At the optB88-vdW level, MnIrCoSn (space group #216) shows a net moment of 1.25 μB per atom.
According to MS2, Fe2Cu3Ge (space group #194) has a net moment of 0.90 μB per atom.